Simulation summary

When LaGeSi (space group I-4m2) is calculated with DFT (r2SCAN), the nearest neighbours (Si–Si) is 2.35 Å, the nearest neighbours (Ge–Si) is 2.48 Å and the nearest neighbours (La–Ge) is 3.23 Å.